Relaxed structures from a DFT study of Se on N's site at the threading edge (a-type) dislocation in AlN (P63mc)

They can include metastable forms and reference structures, such as a clean host or a free molecule. Learned potentials proposed many of the starting structures, and made any amorphous part.

The defect in the dipole's cell (Al340N339Se, net moment 1 μB), relaxed in r2SCAN:
680
Lattice="26.4386 0 -0.0002 1.6211 26.9622 -0.0001 0 0 9.9566" pbc="T T T"
Al 23.588 18.733 0.052
N 8.994 9.058 1.821
N 23.618 18.857 1.792
N 20.885 19.092 1.831
Se 23.759 21.604 1.76
N 18.883 0.216 1.9
N 22.176 0.163 1.901
N 25.499 0.274 1.899
N 2.378 0.435 1.898
N 15.576 0.379 1.898
N 5.694 0.606 1.899
N 12.261 0.578 1.899
N 8.978 0.675 1.899
N 20.559 2.826 1.897
N 23.801 2.835 1.897
N 0.641 2.944 1.897
N 17.309 2.913 1.897
N 3.955 3.109 1.898
N 14.011 3.085 1.899
N 7.314 3.312 1.901
N 10.66 3.305 1.901
N 19.005 5.523 1.893
N 22.184 5.483 1.892
N 25.374 5.524 1.893
N 2.164 5.649 1.898
N 15.798 5.644 1.898
N 5.461 5.862 1.906
N 12.516 5.86 1.906
N 8.989 6.248 1.933
N 20.663 8.192 1.883
N 23.726 8.186 1.883
N 17.62 8.288 1.883
N 26.782 8.273 1.884
N 3.347 8.455 1.88
N 14.634 8.47 1.88
N 6.223 8.744 1.857
N 11.765 8.751 1.857
N 22.2 10.886 1.874
N 25.187 10.935 1.876
N 19.219 10.959 1.875
N 1.701 11.104 1.878
N 16.281 11.142 1.877
N 4.604 11.359 1.873
N 13.381 11.379 1.871
N 7.497 11.614 1.858
N 10.489 11.619 1.857
N 20.726 13.616 1.865
N 23.682 13.592 1.865
N 26.617 13.747 1.873
N 17.813 13.816 1.872
N 3.08 14.003 1.877
N 14.907 14.043 1.875
N 6.002 14.226 1.872
N 11.983 14.241 1.87
N 8.993 14.305 1.869
N 22.198 16.234 1.852
N 25.131 16.353 1.864
N 19.325 16.469 1.861
N 1.567 16.647 1.878
N 16.426 16.718 1.874
N 4.497 16.868 1.879
N 13.486 16.896 1.875
N 7.486 16.978 1.877
N 10.497 16.986 1.875
N 26.418 19.266 1.88
N 18.023 19.381 1.869
N 2.914 19.501 1.883
N 5.932 19.63 1.882
N 15.059 19.55 1.877
N 8.986 19.68 1.881
N 12.038 19.652 1.88
N 20.062 21.929 1.87
N 27.451 22.044 1.897
N 16.862 22.142 1.883
N 4.223 22.223 1.89
N 7.395 22.319 1.889
N 10.551 22.339 1.888
N 13.703 22.277 1.887
N 22.113 24.482 1.922
N 18.743 24.64 1.898
N 25.52 24.556 1.92
N 2.432 24.729 1.897
N 15.441 24.839 1.894
N 5.722 24.893 1.895
N 8.967 24.98 1.894
N 12.194 24.962 1.894
Al 18.915 2.022 2.476
Al 22.179 1.977 2.476
Al 25.464 2.073 2.477
Al 2.331 2.227 2.477
Al 15.626 2.178 2.476
Al 5.664 2.407 2.477
Al 12.302 2.381 2.476
Al 8.985 2.487 2.477
Al 20.585 4.628 2.478
Al 23.786 4.637 2.478
Al 0.576 4.737 2.479
Al 17.375 4.711 2.478
Al 3.85 4.896 2.482
Al 14.118 4.877 2.481
Al 7.212 5.102 2.501
Al 10.766 5.096 2.501
Al 19.109 7.321 2.48
Al 22.192 7.28 2.48
Al 25.282 7.321 2.481
Al 1.915 7.438 2.484
Al 16.056 7.437 2.483
Al 4.916 7.625 2.486
Al 13.07 7.626 2.485
Al 7.741 7.929 2.492
Al 10.25 7.932 2.493
Al 20.689 9.984 2.478
Al 23.707 9.977 2.479
Al 17.696 10.084 2.479
Al 26.713 10.066 2.481
Al 3.235 10.249 2.48
Al 14.751 10.269 2.478
Al 6.135 10.517 2.476
Al 11.855 10.526 2.474
Al 8.995 10.756 2.473
Al 19.22 12.745 2.475
Al 22.199 12.666 2.474
Al 25.187 12.717 2.477
Al 1.697 12.893 2.479
Al 16.294 12.94 2.474
Al 4.606 13.143 2.478
Al 13.387 13.167 2.475
Al 7.516 13.362 2.479
Al 10.474 13.368 2.478
Al 20.71 15.384 2.474
Al 23.691 15.358 2.47
Al 26.635 15.524 2.483
Al 17.808 15.609 2.471
Al 3.093 15.791 2.479
Al 14.905 15.838 2.475
Al 6.019 15.998 2.48
Al 11.97 16.014 2.478
Al 8.994 16.073 2.479
Al 22.23 17.989 2.467
Al 25.07 18.124 2.483
Al 19.375 18.253 2.458
Al 1.516 18.428 2.48
Al 16.49 18.514 2.473
Al 4.46 18.65 2.481
Al 13.522 18.681 2.475
Al 7.473 18.756 2.478
Al 10.506 18.765 2.477
Al 21.365 20.744 2.534
Al 26.061 20.956 2.549
Al 18.366 21.15 2.461
Al 2.696 21.274 2.469
Al 15.238 21.332 2.468
Al 5.84 21.411 2.474
Al 12.109 21.436 2.472
Al 8.979 21.463 2.474
Al 20.348 23.705 2.469
Al 27.264 23.833 2.474
Al 17.033 23.922 2.468
Al 4.123 24.005 2.474
Al 7.365 24.107 2.474
Al 10.576 24.128 2.474
Al 13.786 24.064 2.471
Al 22.125 26.307 2.473
Al 18.811 26.438 2.473
Al 25.491 26.378 2.469
Al 2.378 26.522 2.475
Al 15.498 26.633 2.473
Al 5.691 26.686 2.475
Al 8.969 26.778 2.474
Al 12.221 26.76 2.474
Al 23.835 23.812 2.552
N 7.709 7.839 4.344
N 10.28 7.838 4.344
N 8.995 10.725 4.33
N 23.699 15.345 4.347
N 22.232 17.983 4.327
N 19.352 18.215 4.335
N 18.921 2.029 4.388
N 22.181 1.988 4.388
N 25.463 2.096 4.384
N 15.627 2.201 4.388
N 2.332 2.258 4.386
N 5.668 2.435 4.391
N 12.298 2.407 4.391
N 8.985 2.51 4.391
N 20.587 4.636 4.382
N 23.785 4.649 4.381
N 17.381 4.721 4.383
N 0.572 4.755 4.382
N 3.846 4.918 4.387
N 14.123 4.894 4.387
N 7.227 5.134 4.394
N 10.751 5.127 4.395
N 19.115 7.316 4.372
N 22.193 7.28 4.373
N 25.278 7.32 4.373
N 1.9 7.433 4.371
N 16.072 7.425 4.371
N 4.884 7.601 4.364
N 13.101 7.598 4.364
N 20.688 9.973 4.366
N 23.709 9.968 4.367
N 17.692 10.068 4.367
N 26.717 10.055 4.368
N 3.239 10.232 4.367
N 14.746 10.246 4.366
N 6.139 10.489 4.355
N 11.851 10.495 4.355
N 19.211 12.728 4.361
N 22.199 12.654 4.359
N 25.196 12.704 4.362
N 1.708 12.881 4.367
N 16.277 12.914 4.364
N 4.619 13.123 4.364
N 13.371 13.143 4.362
N 7.524 13.342 4.353
N 10.466 13.347 4.353
N 20.708 15.374 4.351
N 26.636 15.527 4.367
N 17.79 15.58 4.358
N 3.101 15.777 4.368
N 14.89 15.815 4.364
N 6.027 15.983 4.364
N 11.96 15.998 4.362
N 8.993 16.06 4.362
N 25.073 18.151 4.355
N 1.506 18.434 4.367
N 16.48 18.494 4.364
N 4.459 18.642 4.373
N 13.516 18.67 4.368
N 7.472 18.751 4.37
N 10.503 18.759 4.369
N 21.349 20.748 4.361
N 26.005 21.078 4.443
N 18.352 21.155 4.376
N 2.696 21.285 4.378
N 15.235 21.335 4.377
N 5.839 21.418 4.379
N 12.109 21.44 4.377
N 8.978 21.469 4.378
N 20.359 23.722 4.392
N 17.036 23.944 4.385
N 27.283 23.866 4.385
N 4.125 24.027 4.386
N 7.366 24.124 4.384
N 10.576 24.143 4.382
N 13.787 24.081 4.383
N 22.153 26.28 4.395
N 25.487 26.385 4.379
N 18.815 26.461 4.389
N 2.381 26.558 4.386
N 5.694 26.714 4.387
N 15.496 26.66 4.387
N 8.97 26.8 4.387
N 12.22 26.782 4.386
N 23.903 23.609 4.481
Al 5.448 5.873 4.941
Al 12.53 5.867 4.941
Al 8.99 6.306 4.861
Al 8.995 8.999 4.943
Al 20.882 19.061 4.934
Al 20.059 21.903 4.949
Al 18.89 0.223 4.963
Al 22.181 0.182 4.964
Al 25.503 0.308 4.964
Al 15.574 0.404 4.963
Al 2.385 0.472 4.965
Al 5.698 0.632 4.963
Al 12.26 0.6 4.962
Al 8.979 0.695 4.962
Al 20.56 2.844 4.964
Al 17.311 2.93 4.962
Al 23.802 2.86 4.963
Al 0.643 2.974 4.963
Al 3.956 3.14 4.961
Al 14.012 3.109 4.96
Al 7.315 3.34 4.955
Al 10.66 3.33 4.955
Al 19.01 5.533 4.962
Al 22.185 5.495 4.963
Al 25.37 5.54 4.962
Al 2.155 5.665 4.958
Al 15.809 5.652 4.957
Al 20.664 8.192 4.965
Al 23.725 8.188 4.966
Al 17.625 8.282 4.965
Al 26.778 8.272 4.966
Al 3.34 8.445 4.967
Al 14.641 8.453 4.965
Al 6.227 8.711 4.958
Al 11.762 8.714 4.957
Al 22.199 10.882 4.966
Al 25.191 10.93 4.968
Al 19.215 10.95 4.966
Al 1.708 11.094 4.968
Al 16.272 11.122 4.965
Al 4.616 11.338 4.965
Al 13.37 11.354 4.963
Al 7.509 11.585 4.963
Al 10.479 11.589 4.962
Al 20.724 13.613 4.965
Al 23.685 13.591 4.966
Al 26.62 13.746 4.969
Al 17.799 13.794 4.963
Al 3.093 13.985 4.968
Al 14.892 14.02 4.963
Al 6.016 14.205 4.967
Al 11.97 14.219 4.965
Al 8.994 14.288 4.964
Al 22.214 16.255 4.956
Al 19.315 16.447 4.958
Al 25.104 16.385 4.968
Al 1.568 16.637 4.971
Al 16.418 16.694 4.962
Al 4.504 16.849 4.971
Al 13.478 16.878 4.966
Al 7.489 16.965 4.968
Al 10.494 16.973 4.967
Al 23.574 19.042 5.015
Al 26.388 19.262 4.981
Al 18.034 19.355 4.957
Al 2.907 19.489 4.976
Al 15.062 19.537 4.966
Al 5.931 19.623 4.972
Al 12.039 19.645 4.968
Al 8.986 19.676 4.969
Al 16.86 22.144 4.962
Al 27.514 22.085 4.98
Al 4.233 22.233 4.971
Al 7.398 22.328 4.968
Al 10.553 22.345 4.967
Al 13.704 22.282 4.965
Al 22.104 24.44 4.969
Al 25.58 24.591 4.965
Al 18.743 24.658 4.964
Al 2.452 24.772 4.97
Al 5.729 24.917 4.967
Al 15.441 24.859 4.964
Al 8.971 24.997 4.965
Al 12.195 24.978 4.964
Al 24.282 21.781 5.168
N 6.223 8.745 6.835
N 11.765 8.75 6.835
N 8.994 9.058 6.799
N 13.381 11.378 6.85
N 7.497 11.614 6.836
N 10.489 11.618 6.836
N 20.728 13.62 6.842
N 23.681 13.602 6.844
N 11.982 14.241 6.849
N 8.992 14.305 6.847
N 22.205 16.249 6.818
N 25.105 16.402 6.841
N 19.314 16.456 6.841
N 20.834 19.033 6.799
N 23.563 19.06 6.839
N 26.416 19.291 6.844
N 18.013 19.375 6.848
N 18.895 0.199 6.879
N 22.183 0.157 6.883
N 25.509 0.292 6.876
N 2.383 0.442 6.876
N 15.579 0.376 6.877
N 5.695 0.607 6.877
N 12.262 0.577 6.877
N 8.978 0.676 6.878
N 20.56 2.824 6.874
N 23.801 2.837 6.876
N 17.312 2.908 6.876
N 0.645 2.951 6.875
N 3.957 3.112 6.876
N 14.013 3.084 6.877
N 7.314 3.313 6.879
N 10.661 3.304 6.88
N 19.005 5.522 6.871
N 22.184 5.483 6.87
N 25.374 5.525 6.872
N 15.799 5.642 6.876
N 2.165 5.652 6.876
N 5.461 5.864 6.884
N 12.516 5.859 6.884
N 8.989 6.248 6.912
N 20.663 8.192 6.861
N 23.726 8.187 6.862
N 17.621 8.288 6.861
N 26.781 8.275 6.862
N 3.347 8.458 6.859
N 14.634 8.468 6.858
N 22.2 10.889 6.852
N 25.186 10.94 6.854
N 19.22 10.96 6.853
N 1.698 11.11 6.856
N 16.28 11.14 6.855
N 4.603 11.361 6.851
N 17.81 13.81 6.851
N 26.609 13.765 6.852
N 3.077 14.007 6.856
N 14.906 14.042 6.853
N 6.001 14.226 6.85
N 1.561 16.66 6.858
N 16.424 16.715 6.852
N 4.495 16.868 6.857
N 13.485 16.896 6.853
N 7.485 16.977 6.855
N 10.496 16.986 6.854
N 2.912 19.505 6.863
N 5.932 19.63 6.861
N 15.053 19.551 6.855
N 8.985 19.68 6.86
N 12.036 19.652 6.858
N 20.06 21.915 6.861
N 16.859 22.14 6.865
N 27.522 22.077 6.869
N 4.235 22.225 6.871
N 7.398 22.32 6.868
N 10.551 22.339 6.867
N 13.702 22.277 6.866
N 22.13 24.433 6.875
N 18.751 24.631 6.879
N 25.598 24.619 6.857
N 2.45 24.746 6.878
N 15.442 24.838 6.873
N 5.727 24.896 6.874
N 8.969 24.981 6.873
N 12.195 24.962 6.873
N 24.362 21.958 7.12
Al 20.715 15.389 7.444
Al 23.688 15.37 7.445
Al 26.616 15.551 7.45
Al 22.23 18.001 7.407
Al 25.031 18.195 7.417
Al 16.48 18.512 7.45
Al 26.048 21.034 7.4
Al 18.355 21.142 7.443
Al 15.235 21.331 7.448
Al 23.93 23.786 7.36
Al 17.035 23.92 7.448
Al 18.92 2.013 7.453
Al 22.178 1.975 7.454
Al 25.468 2.083 7.456
Al 2.333 2.232 7.456
Al 15.628 2.175 7.454
Al 5.665 2.408 7.456
Al 12.303 2.381 7.455
Al 8.985 2.488 7.455
Al 20.585 4.626 7.456
Al 23.785 4.638 7.456
Al 0.578 4.741 7.458
Al 17.377 4.708 7.456
Al 3.851 4.898 7.46
Al 14.119 4.875 7.459
Al 7.213 5.103 7.479
Al 10.767 5.095 7.479
Al 19.11 7.32 7.458
Al 22.192 7.281 7.458
Al 25.282 7.322 7.459
Al 1.915 7.441 7.463
Al 16.057 7.436 7.461
Al 4.915 7.626 7.464
Al 13.069 7.625 7.463
Al 7.74 7.93 7.471
Al 10.249 7.932 7.471
Al 20.69 9.985 7.456
Al 23.707 9.979 7.457
Al 17.696 10.084 7.457
Al 26.712 10.069 7.459
Al 3.233 10.253 7.458
Al 14.75 10.268 7.456
Al 6.134 10.518 7.454
Al 11.855 10.525 7.453
Al 8.995 10.756 7.452
Al 19.221 12.745 7.452
Al 22.199 12.669 7.451
Al 25.185 12.722 7.454
Al 1.691 12.902 7.456
Al 16.292 12.937 7.453
Al 4.603 13.146 7.456
Al 13.386 13.167 7.453
Al 7.515 13.362 7.457
Al 10.474 13.368 7.456
Al 17.801 15.599 7.451
Al 3.086 15.796 7.458
Al 14.902 15.836 7.453
Al 6.017 15.998 7.459
Al 11.969 16.014 7.456
Al 8.993 16.073 7.457
Al 19.345 18.226 7.452
Al 1.5 18.445 7.462
Al 4.457 18.65 7.458
Al 13.519 18.68 7.454
Al 7.472 18.756 7.457
Al 10.505 18.765 7.455
Al 21.311 20.66 7.456
Al 2.707 21.28 7.459
Al 5.844 21.411 7.454
Al 12.109 21.436 7.451
Al 8.98 21.463 7.453
Al 20.364 23.693 7.45
Al 27.283 23.852 7.452
Al 4.129 24.008 7.453
Al 7.367 24.107 7.453
Al 10.576 24.128 7.452
Al 13.787 24.065 7.45
Al 22.142 26.277 7.451
Al 18.816 26.431 7.452
Al 25.508 26.392 7.457
Al 2.384 26.533 7.455
Al 15.499 26.632 7.452
Al 5.693 26.688 7.453
Al 8.97 26.778 7.453
Al 12.221 26.76 7.452
Al 24.238 21.904 9.151
N 1.901 7.432 9.349
N 16.072 7.425 9.349
N 4.884 7.6 9.342
N 13.101 7.598 9.342
N 7.709 7.839 9.322
N 10.28 7.838 9.323
N 20.687 9.972 9.344
N 23.709 9.967 9.345
N 17.69 10.066 9.345
N 26.718 10.053 9.345
N 3.241 10.231 9.345
N 14.745 10.246 9.344
N 6.139 10.489 9.334
N 11.851 10.495 9.333
N 8.995 10.725 9.308
N 22.198 12.649 9.337
N 19.206 12.723 9.338
N 25.199 12.7 9.339
N 1.713 12.876 9.343
N 16.277 12.916 9.343
N 4.62 13.123 9.342
N 13.371 13.143 9.341
N 7.524 13.342 9.332
N 10.466 13.347 9.331
N 23.699 15.335 9.328
N 20.695 15.355 9.323
N 26.649 15.512 9.334
N 17.792 15.585 9.338
N 3.102 15.778 9.346
N 14.891 15.816 9.343
N 6.027 15.984 9.343
N 11.961 15.998 9.34
N 8.993 16.061 9.34
N 22.188 17.919 9.269
N 25.106 18.108 9.291
N 19.375 18.232 9.33
N 16.489 18.497 9.343
N 13.52 18.67 9.347
N 7.47 18.752 9.349
N 10.504 18.76 9.348
N 21.482 20.765 9.27
N 25.952 21.036 9.306
N 23.885 23.751 9.282
N 18.919 2.034 9.364
N 22.181 1.994 9.365
N 25.465 2.098 9.365
N 15.627 2.201 9.365
N 2.331 2.256 9.366
N 5.668 2.433 9.37
N 12.299 2.406 9.369
N 8.985 2.51 9.37
N 20.587 4.637 9.36
N 23.786 4.65 9.36
N 17.38 4.722 9.361
N 0.573 4.755 9.361
N 3.846 4.917 9.365
N 14.123 4.894 9.366
N 7.227 5.133 9.373
N 10.751 5.126 9.373
N 19.115 7.316 9.35
N 22.193 7.279 9.351
N 25.278 7.32 9.351
N 1.495 18.438 9.352
N 4.454 18.643 9.351
N 18.397 21.152 9.355
N 2.665 21.286 9.371
N 15.249 21.334 9.356
N 5.831 21.418 9.36
N 12.112 21.44 9.356
N 8.977 21.469 9.357
N 20.386 23.727 9.371
N 17.044 23.941 9.363
N 27.248 23.856 9.377
N 4.117 24.025 9.366
N 7.364 24.124 9.362
N 10.576 24.142 9.361
N 13.79 24.08 9.361
N 22.146 26.298 9.371
N 25.491 26.393 9.376
N 18.817 26.46 9.366
N 2.377 26.552 9.367
N 5.692 26.712 9.366
N 15.498 26.658 9.365
N 8.97 26.799 9.365
N 12.22 26.781 9.365
Al 8.99 6.306 9.84
Al 18.888 0.229 9.939
Al 22.178 0.191 9.938
Al 25.502 0.307 9.944
Al 15.575 0.403 9.941
Al 2.382 0.467 9.944
Al 5.697 0.63 9.942
Al 12.261 0.599 9.94
Al 8.979 0.694 9.94
Al 20.559 2.846 9.941
Al 17.31 2.932 9.94
Al 23.803 2.861 9.941
Al 0.643 2.974 9.942
Al 3.956 3.138 9.94
Al 14.012 3.108 9.938
Al 7.315 3.339 9.933
Al 10.66 3.33 9.933
Al 19.009 5.533 9.94
Al 22.185 5.495 9.941
Al 25.371 5.539 9.94
Al 2.155 5.664 9.937
Al 15.809 5.653 9.935
Al 5.448 5.873 9.92
Al 12.53 5.867 9.919
Al 20.663 8.191 9.943
Al 23.725 8.187 9.944
Al 17.624 8.281 9.944
Al 26.779 8.271 9.945
Al 3.341 8.444 9.945
Al 14.641 8.454 9.944
Al 6.227 8.71 9.936
Al 11.762 8.714 9.935
Al 8.995 9 9.921
Al 19.213 10.947 9.944
Al 22.199 10.878 9.945
Al 25.192 10.926 9.946
Al 1.71 11.09 9.946
Al 16.272 11.123 9.943
Al 4.616 11.338 9.943
Al 13.37 11.355 9.942
Al 7.509 11.585 9.941
Al 10.479 11.589 9.94
Al 20.718 13.6 9.944
Al 23.686 13.579 9.945
Al 26.627 13.735 9.946
Al 17.8 13.796 9.941
Al 3.094 13.984 9.945
Al 14.892 14.021 9.942
Al 6.016 14.206 9.945
Al 11.97 14.22 9.943
Al 8.994 14.288 9.943
Al 22.196 16.208 9.946
Al 25.127 16.341 9.947
Al 19.321 16.451 9.937
Al 1.569 16.636 9.946
Al 16.419 16.696 9.941
Al 4.505 16.85 9.949
Al 13.479 16.878 9.945
Al 7.49 16.965 9.947
Al 10.494 16.973 9.945
Al 20.925 19.082 9.917
Al 26.368 19.271 9.949
Al 18.046 19.358 9.941
Al 15.069 19.536 9.946
Al 5.928 19.623 9.95
Al 12.041 19.645 9.947
Al 8.986 19.676 9.947
Al 20.125 21.907 9.917
Al 16.882 22.141 9.94
Al 27.44 22.059 9.944
Al 4.217 22.232 9.948
Al 7.394 22.327 9.946
Al 10.554 22.344 9.945
Al 13.711 22.281 9.943
Al 22.138 24.464 9.933
Al 25.528 24.587 9.946
Al 18.753 24.656 9.941
Al 2.436 24.76 9.946
Al 5.724 24.915 9.945
Al 15.445 24.856 9.942
Al 8.97 24.996 9.944
Al 12.196 24.976 9.942
Al 2.899 19.488 9.954
